Computed values

Task: estimate the AM05 result for Ag3Sn (space group P63/mmc).
Answer: E_f -0.1 eV atom⁻¹
Measurements on Ag3Sn (ε, Pmmn) find a formation enthalpy of -16.7 kJ/mol (298 K, nominal composition Ag0.744Sn0.256, tin solution calorimetry).

Task: estimate the PBEsol result for CdCaTe2 (space group P4/mmm).
Answer: density of states N(E) averaged over approximately E_F ± 0.2 eV 0.304 states/eV per atom, ⟨v_F⟩ 3.734 10⁵ m/s, modulus of rigidity (Hill average) 20.69 GPa, VRH Young's modulus 54.00 GPa, c11 73.99 GPa and c12 40.36 GPa

Q: What does HSE06 give for Al5PAs4 (space group No. 119)?
A: The calculated VBM–CBM gap is 2.1 eV.

Task: estimate the r2SCAN result for PtCdAg2 (space group No. 99).
Answer: calculated VBM–CBM gap 0.0 eV

Task: estimate the HSE06 result for Ba3PtN (space group No. 221).
Answer: calculated VBM–CBM gap 0.0 eV

Q: What does PBEsol give for In6P5N (space group No. 21)?
A: The incompressibility is 74 GPa.

Q: What does PBEsol give for wurtzite BeTe (space group P63mc) (-0.75% biaxial strain in the (11-20) plane)?
A: The calculated VBM–CBM gap is 2.0 eV.
As measured, unstrained BeTe (F-43m) has a band gap of 2.8 eV (indirect).

Task: estimate the r2SCAN result for TaPt8 (space group No. 139) (+0.8% axial strain in the [100] direction).
Answer: volume 15 Å³ per atom

Q: What does PET-OMAD-S (machine-learned potential) give for MgZn3S3Se (space group No. 38) ((001)-plane biaxial strain: -1%)?
A: The total energy per atom referenced to zero strain is 0.963 meV per atom and the average in-plane stress (σ_xx + σ_yy)/2 (tensile > 0) is -0.746 GPa.

Q: What does GLLB-SC give for ScAuGe (space group No. 216) (+1.6% axial strain in the [111] direction)?
A: The calculated min. direct gap is 0.465 eV.

Task: estimate the mBJ result for BaMg2P2O8 (space group P-3) (on the lattice of SrMg2P2O8).
Answer: calculated min. direct gap 8.338 eV

Task: estimate the HSE06 result for Ba2LaNbO6 (space group No. 87) ([100] axis strained by +1.6%, remaining dimensions unchanged) (remark: without LO-TO splitting).
Answer: highest optical phonon frequency at Γ 773 cm⁻¹

Q: What does PBEsol give for ZnMoN2 (space group No. 194) (remark: without LO-TO splitting)?
A: The highest optical phonon frequency at Γ is 726 cm⁻¹.

Task: estimate the r2SCAN result for La2NiPd (space group P4/mmm).
Answer: ρλ product along [001] 12.06 10⁻¹⁶ Ω m²

Q: What does MACE-MPA-0 (machine-learned potential) give for lithium thioantimonate (space group No. 215) (biaxially strained by +1% in the (001) plane, cell otherwise fixed)?
A: The total energy per atom referenced to zero strain is 0.823 meV per atom and the average in-plane stress (σ_xx + σ_yy)/2 (tensile > 0) is 0.574 GPa.

Q: What does HSE06+D3 give for zirconium trisulfide (space group No. 11) (+1% axial strain in the [100] direction) (remark: without LO-TO splitting)?
A: The highest optical phonon frequency at Γ is 559 cm⁻¹.
Experiment gives unstrained ZrS3 (P21/m) a highest zone-centre phonon of 527 cm⁻¹ (298 K, Ag mode, Raman).